AgAl6NiTi4 (space group Imm2, no. 44), neutral O interstitial, calculated in a cell of 24 atoms by SCAN+rVV10 => electronic density of states near the Fermi level (within about 0.4 eV) 0.545 states/eV per atom
AgAl2Co2 (space group R3m, no. 160), neutral Co on the Ag site, calculated in a cell of 35 atoms by DFT-r2SCAN => electronic density of states near the Fermi level (within about 0.4 eV) 0.516 states/eV per atom, spin polarisation of the electronic states near the Fermi level -34.93 %, total magnetization of the cell 22.57 μ_B, maximum atom-resolved spin moment 1.884 μ_B
Ni2Zr5 (space group C2/c, no. 15) by DFT-PBEsol => electronic density of states near the Fermi level (within about 0.4 eV) 1.184 states/eV per atom, G_Hill 25.31 GPa, Young's modulus (Voigt–Reuss–Hill average) 70.47 GPa, Poisson's ratio from the Hill-averaged bulk and shear moduli 0.392, aggregate compressional wave velocity VP 4.477 km s⁻¹, polycrystalline transverse sound velocity 1.887 km s⁻¹
As3Cu4GeSr2 (space group P-4m2, no. 115), neutral As vacancy (5-fold site), calculated in a cell of 30 atoms by DFT-HSE06 => electronic density of states near the Fermi level (within about 0.4 eV) 0.258 states/eV per atom
HfIrAl5 (space group P4/mmm), Ta substituting for Hf, 1 in 4 by DFT-HSE06 => electronic density of states near the Fermi level (within about 0.4 eV) 0.293 states/eV per atom
La2Ag3GaAl4 (space group P-4m2), Ge substituting for Ga, 1 in 4 by DFT (LDA) => electronic density of states near the Fermi level (within about 0.4 eV) 0.459 states/eV per atom
V15W (space group Cmmm, no. 65), Ti substitutional on vanadium (site 4 of 7), with 3.33% titanium by DFT-PBEsol => electronic density of states near the Fermi level (within about 0.4 eV) 1.559 states/eV per atom
Nb7Ta5 (space group Cmmm, no. 65), neutral Ta vacancy (site 1 of 3), calculated in a cell of 24 atoms by r2SCAN-L => electronic density of states near the Fermi level (within about 0.4 eV) 1.367 states/eV per atom
Ga4RhRu2Sc (space group R-3m, no. 166) by WC => electronic density of states near the Fermi level (within about 0.4 eV) 0.364 states/eV per atom
Al2Ga2N3P (space group R3m, no. 160), neutral N vacancy (site 3 of 3), calculated in a cell of 32 atoms by HSEsol => electronic density of states near the Fermi level (within about 0.4 eV) 0.130 states/eV per atom
Pt5GaBi (space group P4/mmm) by r2SCAN+SOC => electronic density of states near the Fermi level (within about 0.4 eV) 0.411 states/eV per atom
Zr3Ta2AlC2 (space group P3m1), neutral Ta vacancy (site 1 of 2), 32-atom cell by DFT-r2SCAN => electronic density of states near the Fermi level (within about 0.4 eV) 0.541 states/eV per atom
PdS8Ti4 (space group C2/m, no. 12), P substitutional on S (site 1 of 3), 1 out of 16 by TM => electronic density of states near the Fermi level (within about 0.4 eV) 0.367 states/eV per atom
Ga4N2PAs (space group Pm), Mg substituting for Ga (site 1 of 4), 1 in 16 by DFT-PBEsol => electronic density of states near the Fermi level (within about 0.4 eV) 0.132 states/eV per atom
CHfSbZr (space group P63mc, no. 186), neutral Sb interstitial, calculated in a cell of 32 atoms by rMGGAC => electronic density of states near the Fermi level (within about 0.4 eV) 0.396 states/eV per atom
Ag3SbTe4 (space group C2/m), neutral Ag-on-Te antisite (next to 4 Ag and 2 Sb), 24-atom cell by OFR2 => electronic density of states near the Fermi level (within about 0.4 eV) 0.412 states/eV per atom
Hf2N3Sr (space group Immm, no. 71) by DFT-PBEsol => electronic density of states near the Fermi level (within about 0.4 eV) 0.251 states/eV per atom
ordered Ba2.5Sr2.5Mg (space group C2/m, no. 12) by DFT-HSE06 => electronic density of states near the Fermi level (within about 0.4 eV) 1.159 states/eV per atom
Sr2ZnAl3 (space group Cm), Ba substituting for Sr (site 2 of 2), 1 in 8 by WC => electronic density of states near the Fermi level (within about 0.4 eV) 0.465 states/eV per atom
Sn5Ge7 (space group Cm), Si substituting for Ge (site 2 of 7), 14.3% Si by HSEsol => electronic density of states near the Fermi level (within about 0.4 eV) 0.033 states/eV per atom
tetra-auricupride (AuCu), Ag substitutional on Au, with 6.25% silver by DFT-r2SCAN => electronic density of states near the Fermi level (within about 0.4 eV) 0.262 states/eV per atom
AuCuPtTi (space group I-4m2, no. 119), neutral Au vacancy, calculated in a cell of 32 atoms by r2SCAN+SOC => electronic density of states near the Fermi level (within about 0.4 eV) 0.582 states/eV per atom
CoGa4Ru2Sc (space group R-3m, no. 166) by DFT-HSE06 => electronic density of states near the Fermi level (within about 0.4 eV) 0.256 states/eV per atom
hcp nickel (space group P63/mmc, no. 194), substitutional Re, 1 out of 36 by DFT-r2SCAN => electronic density of states near the Fermi level (within about 0.4 eV) 1.377 states/eV per atom, spin polarisation of the electronic states near the Fermi level -67.67 %, maximum atom-resolved spin moment 0.777 μ_B
In3O2Ti9 (space group P-3m1, no. 164), Zr substitutional on Ti (13-fold site), 1 out of 18 by DFT-HSE06 => electronic density of states near the Fermi level (within about 0.4 eV) 0.581 states/eV per atom
Mg3Pd2PtY3 (space group P31m, no. 157), Sn substitutional on Mg, 1 out of 9 by vdW-DF-C09 => electronic density of states near the Fermi level (within about 0.4 eV) 0.686 states/eV per atom
dinickel germanide (Ni2Ge) (space group P63/mmc, no. 194), Au substitutional on Ni (14-fold site), 1 out of 24 by DFT-r2SCAN => electronic density of states near the Fermi level (within about 0.4 eV) 0.543 states/eV per atom
Al4CuNi2 (space group R3m, no. 160), neutral Ni vacancy (next to 6 Al and 6 Ni), calculated in a cell of 28 atoms by DFT (LDA) => electronic density of states near the Fermi level (within about 0.4 eV) 0.485 states/eV per atom
Ni3Si3Y (space group I4/mmm, no. 139), Cu substitutional on Ni (5-fold site), 1 out of 12 by rMS-RPBEl => electronic density of states near the Fermi level (within about 0.4 eV) 0.360 states/eV per atom
CSiTiV (space group Pmm2, no. 25), neutral C vacancy, calculated in a cell of 32 atoms by DFT-HSE06 => electronic density of states near the Fermi level (within about 0.4 eV) 0.457 states/eV per atom
Al9TaTi2 (space group P-1, no. 2) by r2SCAN-L => electronic density of states near the Fermi level (within about 0.4 eV) 0.350 states/eV per atom
Mo4Si5Ti2 (space group C2/c, no. 15), neutral Ti on the Si site (next to 4 Mo, 2 Si and 4 Ti), calculated in a cell of 44 atoms by r2SCAN+SOC => electronic density of states near the Fermi level (within about 0.4 eV) 0.589 states/eV per atom